Q: What does optB88-vdW//r²SCAN+rVV10 give for the reaction Mo(CO)6 → Mo(CO)5* + CO at a full inhibitor layer of acetylacetone (enol) (bound by Hacac + OH* → C5H7O2* + H2O; 3.6 per nm²), less one molecule per cell, on amorphous Al₂O₃ surface with an OH density of 7.2 nm⁻² (supercell area of 1.11 nm²) (remark: not checked against measurements; one patch of a glass that a learned potential made; the slab has a lower form)?
A: The saddle-point energy relative to the isolated reactants is 1.02 eV, the activation barrier from the adsorbed state is 1.67 eV, the reaction energy from the separated reactants to the adsorbed products is 0.78 eV and the net reaction energy with reactants and products at infinite separation is 0.66 eV.

Q: What does PBE0-D3(BJ) give for gaseous Ru(acac)2 (acac: acetylacetonato)?
A: The Ru-O internuclear separation (center-ligand) is 1.992 Å, the IAO partial charge of the central Ru atom is 0.98 e and the Bader partial charge on the Ru centre is 1.27 e.

Task: estimate the RPBE//r²SCAN+rVV10 result for the reaction PH3(g) + H* → PH2* + H2(g) (exchange with a surface group; the two bonds swap partners) at a surface Si atom on Si(001)-2x1:H containing one P atom in the subsurface position right below the reaction site (surface supercell of 2.36 nm²) (remark: not checked against measurements).
Answer: activation energy from the adsorbed state 1.78 eV, energy of the transition state above the separated reactants 1.99 eV, ΔE‡_rev (adsorbed products) 2.02 eV and overall kinetic barrier for reaction and desorption (largest cumulative climb between any state and a later one) 1.99 eV

Task: estimate the LAK with a full core hole on r²SCAN geometries result for an O atom (neighbours Zn at 1.98 Å (which has 6 O), In at 2.07 Å (6 O), In at 2.11 Å (6 O)) in a-InGaZnO (In:Ga:Zn = 5:1:3) (pristine structure from quench run 1, 1 eV line broadening, absolute energy scale set by the measured peak of ZnO) (remark: not checked against measurements; a learned potential made the glass).
Answer: maximum cross-section σ_max of the 1st of 4 O K-edge absorption peaks 0.89 Mb, O K-edge absorption cross section at the 2nd of 4 peaks 0.64 Mb, O K-edge absorption cross section at the 3rd of 4 peaks 0.64 Mb and oxygen K-edge X-ray absorption cross section at peak 4 of 4 0.54 Mb

Task: estimate the PBE0-D3(BJ)//ωB97X-D3(BJ) result for the gas-phase ion-pair formation e⁻ + B(vinyl)Cl2 → BCl2⁺ + C2H3⁻ + e⁻ (remark: not checked against measurements).
Answer: 0 K thermochemical threshold energy 11.78 eV

Q: What does rev-vdW-DF2 with spin-orbit coupling give for a 3-layer stack of WSe2 in AbA BcB CaC stacking (sites lettered from the bottom, anions in capitals, doped by two symmetric gates, carriers at 300 K, atoms held fixed) (remark: not checked against measurements; rough if the carriers fill a light pocket)?
A: The E_F − E_VBM at a hole doping of 3×10¹³ cm⁻² is -59 meV, the E_F − E_VBM at a hole doping of 1×10¹³ cm⁻² is -15 meV, the E_F − E_VBM at a hole doping of 0.3×10¹³ cm⁻² is 19 meV, the Fermi level relative to the conduction band minimum at an electron density of 0.3×10¹³ cm⁻² is -43 meV, the Fermi level relative to the conduction band minimum at an electron density of 1×10¹³ cm⁻² is -6 meV and the Fermi level relative to the conduction band minimum at an electron density of 3×10¹³ cm⁻² is 38 meV.

Task: estimate the r2SCAN result for H at an interstitial site in amorphous In-Ga oxide (In:Ga = 2:1 at. ratio) (In–H configuration (1.85 Å), 2.54 Å between H and the closest O, charge state q = -1) (remark: a learned potential made the glass; this method's wavenumbers just missed their lab check).
Answer: highest harmonic vibrational frequency of H 1337 cm^-1 and Bader charge of H -0.46 e

Q: What does PBEsol ΔSCF on r²SCAN+rVV10 geometries give for an N atom (bonded to 2 C and Ti, and to Mg of the surface; N-C 1.46 Å, N-Ti 2.05 Å, N-surface Mg 2.32 Å; one of 2 alike) of intact adsorbed Ti(NMe2)4 on pristine MgO(100) (surface concentration Γ = 0.71 nm⁻²) (remark: its lab check passed, but had no case like this)?
A: The binding energy E_b of the nitrogen 1s level with respect to the vacuum level of the surface without adsorbates (calibrated to one measured line) is 402.52 eV.

Q: What does B2GP-PLYP-D3(BJ)//ωB97X-D3(BJ) give for the gas-phase DEA reaction Se(CF₃)Cl + e⁻ → Se(CF₃)⁻ + Cl (remark: not checked against measurements)?
A: The 0 K thermochemical threshold energy is -0.39 eV.

Q: What does rev-vdW-DF2//r²SCAN+rVV10 give for the ligand transfer F* + SiCl4 → Cl* + SiFCl3, which hands Cl to a top Hf atom (originally bonded to 6 F) on amorphous-phase HfF₄ (cell area 1.39 nm²) (remark: not checked against measurements; one site of one small amorphous model)?
A: The pre-reaction adsorption energy, negative for a bound state is -0.40 eV, the reaction energy ΔE = E(separated products) − E(separated reactants) is -0.26 eV, the energy of the adsorbed product state with respect to the separated reactants is -0.50 eV and the desorption energy of the volatile product is 0.24 eV.

Q: What does ωB97M-V//ωB97X-D3(BJ) give for gaseous Hf(SiH3)4 (name: tetrakis(silyl)hafnium)?
A: The Si 3p character of the orbital vacated on vertical ionization is 55 %, the Hf 5d character of the orbital vacated on vertical ionization is 26 %, the H 1s character of the orbital vacated on vertical ionization is 9 %, the Si 3s character of the orbital vacated on vertical ionization is 5 %, the fraction of the orbital vacated by vertical ionization not spanned by the occupied free-atom shells is 5 % and the root-mean-square (RMS) radius of the orbital from which the electron is removed in vertical ionization is 2.5 Å.

Q: What does TASK on r²SCAN geometries give for Fd-3m Ge_(1−x)Pb_x with x = 1.56% (6.8×10²⁰ substitutional Pb atoms per cm³) (neutral dopants in a periodic supercell, undoped r2SCAN lattice parameters, without SOC, CBM taken at L) (remark: not checked against measurements)?
A: The energy shift of the top of the valence band on doping, with the cores of the host atoms lined up is 0.046 eV, the unfolded spectral weight of the valence band maximum is 98 %, the fraction of the valence band edge state on lead is 2.8 %, the E_C(doped) − E_C(undoped) with the host cores aligned is -0.001 eV, the Bloch character retained by the conduction band edge is 98 % and the proportion of the CBM wavefunction residing on Pb is 1.6 %.

Q: What does PBEsol ΔSCF on r²SCAN+rVV10 geometries give for a Cl atom (bonded to Al) of intact adsorbed AlCl3 on clean Cu(111) (surface concentration Γ = 1.14 nm⁻²) (remark: its lab check passed, but had no case like this)?
A: The Fermi-referenced Cl 2p3/2 XPS binding energy calibrated to a single measured peak is 198.41 eV.

Q: What does harmonic transition-state theory on r²SCAN+rVV10//rev-vdW-DF2 give for the reaction SiBr* + H* → HBr* + Si* on Si-terminated TiSi(210) (axes b < c < a) (remark: the same calculation in rev-vdW-DF2 missed its lab check on barriers; only an estimate, as no saddle converged)?
A: The log10 of the site-normalized forward rate constant in s⁻¹ at unit coverages, 200 °C is 1.8, the log10 of the site-normalized forward rate constant in s⁻¹ at unit coverages, 300 °C is 3.9, the log10 of the site-normalized forward rate constant in s⁻¹ at unit coverages, 400 °C is 5.4 and the common logarithm of the rate constant of the back reaction in s⁻¹ per site, at 300 °C and unit coverages is 11.6.

Q: What does r²SCAN+rVV10 give for MeSH adsorbed on bare Ge(100), with buckled dimers (p(2×2)) (molecular adsorption, coverage 0.78 nm⁻²)?
A: The total Bader charge summed over the adsorbate atoms, net of nuclear charge is 0.14 e and the adsorption-induced change in vacuum level, ΔE_vac is -0.54 eV.

Q: What does r²SCAN+rVV10 give for the polar Pca2₁ phase of Hf₀.₅Zr₀.₅O₂ with 3.12 cat.% Ca and compensating vacancies on 1.56% of O sites (σ = 0, Zr₁₆Hf₁₅CaO₆₃ SQS (one configuration), monodomain, direction 1 = longest axis, direction 3 = +P defined from the fluorite structure)?
A: The electronic (clamped-ion) part of the piezoelectric coefficient e33 is 0.60 C m⁻², the internal-strain term of e33 is -1.98 C m⁻² and the clamped-ion elastic modulus C33 is 430 GPa.

Q: What does transition-state theory on HSE06-D3(BJ)//r²SCAN+rVV10 give for the reaction AlCl3(g) → AlCl2* + Cl* (dissociative adsorption; AlCl2 goes to the N atom and Cl to the Al atom) at two bonded surface atoms (bare Al and bare N) on clean AlN(10-10) (1.23 nm² cell) (remark: r2SCAN+rVV10 missed its lab check on barriers)?
A: The lg(k/s⁻¹), adsorbed state → TS, at 1100 °C is 11.5, the lg(k/s⁻¹), adsorbed state → TS, at 1350 °C is 11.7 and the lg(k/s⁻¹), adsorbed state → TS, at 1600 °C is 11.8.

Q: What does PBEsol give for polar orthorhombic (Pca21) ZrO2 with Al on 6.25% of the cation sites and compensating vacancies on 1.56% of the O sites ((111) film at -1% biaxial strain, one quasi-random Zr30Al2O63 cell, uniform polarization reversal with the polar and spacer layers swapping roles) (remark: not checked against measurements; the polar phase is strongly distorted)?
A: The ferroelectric switching barrier is 19.7 meV per formula unit, the reaction energy of polarization switching, E_final − E_initial, without dopant rearrangement is 16.1 meV per formula unit and the switched charge density along c divided by two (P_s) is 40.0 μC/cm2.

Q: What does DD-PBE0 on HSE06 geometries give for a Sb dopant on a Ga site (Sb_Ga) in IGZO [P2/m] (Ga and Zn ordered in rows, charge +1, spin 1/2, about Cs symmetry, nucleus: In with 6 O at 2.15 to 2.27 Å, 3.78 Å from the atom with the most spin) (remark: this charge is never the stable one)?
A: The ¹¹⁵In nuclear quadrupole coupling constant is 210 MHz and the atomic spin population (Voronoi partitioning) is 0.004 electrons.

Task: estimate the r²SCAN-D4//ωB97X-D3(BJ) result for the gas-phase DEA reaction AlH₃(CO) + e⁻ → AlH₂(CO)⁻ + H (remark: not checked against measurements).
Answer: 0 K thermochemical threshold energy 1.84 eV

Q: What does r²SCAN+rVV10 give for the reaction Ru(acac)2(CO)2 → Ru(acac)2(CO)* + CO (Ru(acac)2(CO)2 = bis(acetylacetonato)dicarbonylruthenium) at a full inhibitor layer of bis(dimethylamino)dimethylsilane (bound by SiMe2(NMe2)2 + H* → SiC4H12N* + C2H7N; 2.1 per nm²) on amorphous SiO2 with 4.1 OH per nm² (1.45 nm² cell) (remark: one patch of a glass that a learned potential made; the slab has a lower form)?
A: The q_B(reacting O, TS) from Bader charge analysis is -1.46 e, the q_B(reacting Ru, TS) from Bader charge analysis is 1.36 e and the q_B(reacting C, TS) from Bader charge analysis is 1.18 e.

Task: estimate the rev-vdW-DF2//r²SCAN+rVV10 result for the reaction O-H* + (O)2HfCl2* → (O)3HfCl* + HCl (later ligand exchange; following O-H* + HfCl4 → O-HfCl3* + HCl and then O-H* + O-HfCl3* → (O)2HfCl2* + HCl; the grafted Hf is bonded to three O of the surface; one surface proton has also moved) on monoclinic HfO₂(001) with a bridging hydroxyl coverage of 7.6 OH/nm² (surface supercell of 1.06 nm²) (remark: not checked against measurements; may be largely strain).
Answer: ΔE to the non-interacting products (reaction energy) 1.57 eV, ΔE_rxn (adsorbed products, before desorption) 1.25 eV and desorption energy of the gas-phase product 0.32 eV

Q: What does r²SCAN with a full core hole give for an O atom (neighbours Ga at 1.86 Å (which has 4 O), Ga at 1.91 Å (4 O), In at 2.14 Å (5 O)) in amorphous In-Ga-Zn oxide (In:Ga:Zn = 1:2:1) (defect-free, quenched sample 4, 1 eV broadening, energy scale calibrated to ZnO's measured peak) (remark: such values missed their lab check; a learned potential made the glass)?
A: The O K-edge absorption onset at a cross section of 0.25 Mb is 532.41 eV, the spectral centroid E_c of the oxygen K-edge absorption in the range 528 to 548 eV is 538.53 eV, the 1st peak energy in O K-XANES (of 4 peaks) is 534.0 eV, the energy of the 2nd of 4 peaks in the O K-edge XANES is 537.0 eV, the photon energy at the 3rd of 4 O K-edge absorption maxima is 539.5 eV and the O K-edge NEXAFS peak position (4th of 4) is 545.8 eV.

Task: estimate the HSE06 ΔSCF on r²SCAN+rVV10 geometries result for a surface Si atom (bonded to 3 Si, and to N of the adsorbate; 1.8 Å below the adsorbate-free surface's top heavy atom; one of 2 alike) beside reacted Sn(NMe2)4 (split into C4H12Cl2N2Sn (with Cl2 from the slab, with no bond to the surface) and 2 × C2H6N (on Si)) on Si(100)-(2×1), with one Cl on each dimer atom (coverage 0.85 per nm²) (remark: its lab check passed, but had no case like this; other products may be lower).
Answer: binding energy E_b of the silicon 2p3/2 level with respect to the vacuum level of the surface without adsorbates (calibrated to one measured line) 105.60 eV and Si 2p3/2 BE shift from the substrate signal 0.53 eV

Q: What does HSE06-D3//r²SCAN+rVV10 give for SiHCl₃ on hydroxylated anatase TiO₂(001) with 4.7 terminal OH per nm² (molecular adsorption, coverage 0.78 nm⁻²) (remark: not checked against measurements; distant slab atoms move, so it may depend on the cell's size; the real surface's reconstruction is left out)?
A: The electronic adsorption energy ΔE_ads, exothermic negative is -0.92 eV.

Q: What does r²SCAN+rVV10 give for Cd-doped antipolar orthorhombic Pbca HfO₂ with 3.12% Cd on the cation sites and 1.56% charge-compensating O vacancies on the O sites (unstressed, disorder represented by a single Hf₃₁CdO₆₃ quasirandom cell)?
A: The effective coordination number of cadmium is 5.8, the mean bond length around Cd is 2.278 Å, the effective coordination number of hafnium is 6.8, the mean bond length around Hf is 2.130 Å, the effective coordination number of oxygen is 3.4 and the mean bond length around O is 2.131 Å.

Task: estimate the detailed balance with unit sticking on optB88-vdW//rev-vdW-DF2 result for adsorbed SiH₃Cl on W(110) (remark: the same calculation in rev-vdW-DF2 missed its lab check on binding energies; some starts fell apart, so it may be short-lived).
Answer: log10 k_des(200 °C) in s⁻¹ -10.1, log10 k_des(300 °C) in s⁻¹ -5.4 and log10 k_des(400 °C) in s⁻¹ -2.2

Q: What does r2SCAN give for an extra La atom in organosilicate glass (SiCOH) with two methyl groups to three Si (charge +1, Fermi level at mid-gap, mean over cells' lowest sites) (remark: not checked against measurements; the glass is a bond-switching model)?
A: The solution energy relative to bulk La is -0.94 eV and the E_sol (ref. free La atom) is -4.87 eV.

Q: What does r2SCAN give for the 108 O atoms in amorphous In-Ga oxide (In:Ga = 1:2) (defect-free, quenched sample 1) (remark: such values missed their lab check; a learned potential made the glass)?
A: The average magnitude of the ¹⁷O quadrupole coupling constant C_Q over all O atoms is 4.32 MHz, the mean absolute ¹⁷O quadrupolar coupling constant C_Q over the 76 sites coordinated by 3 metal atoms is 5.07 MHz and the mean absolute ¹⁷O quadrupolar coupling constant C_Q over the 32 sites coordinated by 4 metal atoms is 2.55 MHz.

Q: What does RPBE give for Mn substituting for Al at the non-ground-state (metastable) Σ5 (310)[001] symmetric tilt boundary in θ-CuAl₂ (1 solute atom per 0.91 nm²) (remark: not checked against measurements)?
A: The min E_seg vs. substitutional solute in bulk CuAl₂ (E_seg < 0: segregation favored) is -0.44 eV.

Task: estimate the PBEsol on r²SCAN geometries result for the CTB on (111) in Ni₃Ga [Pm-3m] (remark: not checked against measurements).
Answer: fault energy per unit area 17.9 mJ/m²

Task: estimate the r²SCAN+rVV10 result for the reaction Ru(tmm)(CO)3 → Ru(tmm)(CO)2* + CO (Ru(tmm)(CO)3 = tricarbonyl(trimethylenemethane)ruthenium) at a full inhibitor layer of butanal (bound by butanal + H* → C4H9O*; 3.0 per nm²), less one molecule per cell, on hydroxylated (-111) surface of monoclinic ZrO₂, with 4.5 bridging OH groups per nm² (supercell area of 1.33 nm²).
Answer: q_B(reacting O, TS) from Bader charge analysis -1.28 e, q_B(reacting Ru, TS) from Bader charge analysis 0.86 e and q_B(reacting C, TS) from Bader charge analysis 1.09 e